Compound	Symmetry	Case	Theory	Remark	Result
monoclinic HfO2(001) on amorphous SiO2	-	O atom (bonded to 1 Si at 1.64 Å and 2 Hf at 2.08 to 2.35 Å; at the interface) in a stack	PBEsol ΔSCF on HSE06 geometries	atoms' shifts narrowly missed their lab check; one small model of the interface	O 1s core-level shift relative to the mean binding energy inside the monoclinic HfO2 1.10 eV; initial-state part of the O 1s shift (relative to the mean line inside the monoclinic HfO2) 0.48 eV; final-state (screening) part of the O 1s shift (relative to the mean line inside the monoclinic HfO2) 0.62 eV
TiN(111), with a full layer of O in the places of the next N, and H on one O in three	-	O atom (bonded to 3 Ti of the surface) of reacted OH (split into O (on Ti) and H2O (with OH from the slab, with no bond to the surface)), coverage 1.08 per nm²	PBEsol ΔSCF on r2SCAN+rVV10 geometries	not checked against measurements; an idealized termination; other products may be lower	shift in O 1s core ionisation energy (binding energy plus adsorbate-free surface work function) relative to oxygen attached to 2 H in H2O gas -6.19 eV
InGaZnO4	P2/m	W on In's site next to interstitial O, Ga and Zn ordered in rows, charge +1, on the In site with 6 O at 2.17 to 2.23 Å, atom: O with 1 W at 1.99 Å, 2 In at 2.08 Å and 4 O at 2.29 to 2.39 Å, part of the defect	PBEsol ΔSCF on r2SCAN geometries	such values missed their lab check	O 1s XPS chemical shift vs. the mean of all oxygen sites in the defect-free crystal -0.05 eV
bare (010) β-Ga2O3	-	O atom (in ClMoO2; bonded to Mo, and to Ga of the surface) of the adsorbed product of the step MoO2Cl2 → MoO2Cl* + Cl*, adsorption density 0.73 nm⁻²	HSE06 ΔSCF on r2SCAN+rVV10 geometries	not checked against measurements; the surface is metastable, as it has a lower form; the product may have lower forms	ΔBE(O 1s) vs. O bonded to Mo in MoO2Cl2(g) -1.42 eV
indium gallium oxide (amorphous, 3 In per 1 Ga)	-	O atom (of a hydroxyl; neighbours In at 2.10 Å (which has 4 O), In at 2.21 Å (6 O); H at 0.983 Å; 0.98 Å from the defect) at interstitial H (charge -1; as a hydroxyl; nearest metals In at 2.6 Å, In at 2.8 Å, In at 2.8 Å, In at 2.9 Å and Ga at 3.0 Å)	LAK ΔSCF on r2SCAN geometries	a learned potential made the glass; the structure isn't a minimum in HSE06; it may ionize in a larger cell; metals trap two of the electrons, and in HSE06 such forms are almost never as stable as charge +1; includes a lasting rearrangement of the glass; without the cell's charged background, about 0.2 eV higher per unit of positive charge	O 1s XPS binding energy shift vs. the mean over O atoms in the defect-free film 0.45 eV
amorphous In-Ga-Zn oxide (In:Ga:Zn = 1:2:1)	-	O atom (neighbours Ga at 1.83 Å (which has 4 O), Ga at 1.89 Å (4 O), Zn at 1.92 Å (4 O); 2.41 Å from the defect) at an O vacancy (charge 0; the missing O was bonded to 3 Ga; nearest metals Ga at 1.5 Å, Ga at 1.7 Å, Ga at 2.6 Å, Ga at 3.4 Å and Zn at 3.4 Å)	HSE06 ΔSCF on r2SCAN geometries	not checked against measurements; a learned potential made the glass	O 1s XPS binding energy shift vs. the mean over O atoms in the defect-free film 0.39 eV
dimerized Si(100) (2×1) with a monolayer of H, one on each dimer atom	-	O atom (in C13H17HfO; bonded to C and Hf) of the adsorbed product of the step Si-H* + Hf(MeCp)2Me(OMe) → Si-Hf(MeCp)2(OMe)* + CH4, adsorption density 0.85 nm⁻²	HSE06 ΔSCF on r2SCAN+rVV10 geometries	not checked against measurements; the product may have lower forms	core-level O 1s binding-energy shift (relative to O bonded to C and Hf in gaseous Hf(MeCp)2Me(OMe)) -0.24 eV
bare α-Al2O3 (0001) substrate	-	O atom (in C3H5O2; bonded to C, and to Al of the surface) of reacted EtCOOH (split into C3H5O2 (on Al) and H (on O)), adsorption density 0.73 nm⁻²	r2SCAN ΔSCF on r2SCAN+rVV10 geometries	not checked against measurements; other products may be lower	core-level O 1s binding-energy shift (relative to O bonded to C in gaseous EtCOOH) -0.57 eV; initial-state part of the O 1s shift (relative to O bonded to C in gaseous EtCOOH) 0.53 eV; final-state (screening) part of the O 1s shift (relative to O bonded to C in gaseous EtCOOH) -1.10 eV
amorphous In-Zn oxide (In:Zn = 1:3)	-	O atom (neighbours Zn at 1.95 Å (which has 3 O), Zn at 1.98 Å (4 O), In at 2.09 Å (5 O), In at 2.13 Å (6 O); 2.78 Å from the defect) at an O vacancy (charge 0; the missing O was bonded to 2 In and 2 Zn; nearest metals Zn at 1.6 Å, In at 2.0 Å, Zn at 2.2 Å, In at 2.6 Å and Zn at 2.7 Å)	HSE06 ΔSCF on r2SCAN geometries	not checked against measurements; a learned potential made the glass; it may ionize in a larger cell	O 1s XPS binding energy shift vs. the mean over O atoms in the defect-free film -0.41 eV
MgO	Fm-3m	Al on Mg's site next to interstitial H, charge 0, atom: O with 1 Al at 1.79 Å and 4 Mg at 2.00 to 2.26 Å, 1.8 Å from the defect	r2SCAN ΔSCF	such values missed their lab check	ΔEB(O 1s) relative to the perfect crystal -0.62 eV; initial-state term of ΔEB(O 1s) (defective minus perfect crystal) -0.62 eV; ΔEB(O 1s) due to final-state effects (vs. the pristine host) 0.00 eV
gallium zinc oxide (amorphous, 5 Ga per 1 Zn)	-	O atom (of a hydroxyl; neighbours Ga at 1.92 Å (which has 4 O), Ga at 2.17 Å (4 O); H at 0.974 Å; 0.97 Å from the defect) at interstitial H (charge -1; as a hydroxyl; nearest metals Ga at 2.3 Å, Zn at 2.4 Å, Ga at 2.5 Å, Ga at 2.6 Å and Ga at 2.7 Å)	HSE06 ΔSCF on r2SCAN geometries	a learned potential made the glass; metals trap two of the electrons, and in HSE06 such forms are almost never as stable as charge +1; includes a lasting rearrangement of the glass; without the cell's charged background, about 0.2 eV higher per unit of positive charge	O 1s XPS binding energy shift vs. the mean over O atoms in the defect-free film 1.58 eV
SiO2 on Si0.75Ge0.25(001) strained to Si	-	O atom (bonded to 2 Si at 1.62 to 1.67 Å with an angle of 129°; 5.1 Å from the defect's centre; 0.8 Å into the amorphous SiO2 from the interface) at interstitial H (charge -1; 0.7 Å into the amorphous SiO2 from the interface) in a stack	HSE06 ΔSCF	atoms' shifts narrowly missed their lab check; one small model of the interface; the alloy is an ordered stand-in	XPS binding-energy shift of O 1s from the same atom's defect-free value -0.45 eV
O(2×1)/Mo(110) with threefold-hollow adsorption at θ_O = 0.5	-	O atom (bonded to C, and to Mo of the surface) of intact adsorbed tricarbonyl(1,3-cyclohexadiene)ruthenium, adsorption density 0.89 nm⁻²	r2SCAN ΔSCF on r2SCAN+rVV10 geometries	not checked against measurements; at best metastable, as a reacted form is lower	core-level O 1s binding-energy shift (relative to O bonded to C in gaseous Ru(chd)(CO)3, after adding the adsorbate-free surface's work function) -2.81 eV; initial-state part of the O 1s shift (relative to O bonded to C in gaseous Ru(chd)(CO)3, after adding the adsorbate-free surface's work function) 0.29 eV; final-state (screening) part of the O 1s shift (relative to O bonded to C in gaseous Ru(chd)(CO)3, after adding the adsorbate-free surface's work function) -3.10 eV
indium zinc oxide (amorphous, 1 In per 5 Zn)	-	O atom (of a hydroxyl; neighbours Zn at 1.95 Å (which has 4 O), In at 2.23 Å (5 O); H at 0.996 Å; 1.0 Å from the defect) at interstitial H (charge -1; as a hydroxyl; nearest metals Zn at 2.4 Å, Zn at 2.5 Å, In at 2.6 Å, Zn at 2.7 Å and In at 2.9 Å)	HSE06 ΔSCF on r2SCAN geometries	a learned potential made the glass; it may ionize in a larger cell; metals trap two of the electrons, and in HSE06 such forms are almost never as stable as charge +1; without the cell's charged background, about 0.2 eV higher per unit of positive charge	O 1s XPS binding energy shift vs. the mean over O atoms in the defect-free film 0.09 eV
amorphous In-Zn oxide (In:Zn = 2:1)	-	O atom (neighbours Zn at 1.99 Å (which has 4 O), In at 2.13 Å (5 O), In at 2.19 Å (7 O), In at 2.37 Å (5 O); 2.57 Å from the defect) at an O vacancy holding two H (charge 0; as two H on metals; the missing O was bonded to 4 In; nearest metals In at 2.1 Å, In at 2.2 Å, In at 2.7 Å, In at 3.0 Å and In at 3.5 Å)	LAK ΔSCF on r2SCAN geometries	not checked against measurements; a learned potential made the glass; the structure isn't a minimum in HSE06	O 1s XPS binding energy shift vs. the mean over O atoms in the defect-free film -0.66 eV
hydroxylated monoclinic HfO2 (-111) facet with 2.3 terminal OH and 2.3 μ-OH groups per nm²	-	O atom (in C5H7O2; bonded to C, and to Hf of the surface; accepting an H bond from O; one of 2 alike) of reacted acetylacetone (enol) (split into C5H7O2 (on Hf) and H (on O)), adsorption density 0.76 nm⁻²	HSE06 ΔSCF on r2SCAN+rVV10 geometries	not checked against measurements; other products may be lower	O 1s core-electron binding energy (CEBE) shift referenced to O attached to C in an isolated Hacac molecule -0.49 eV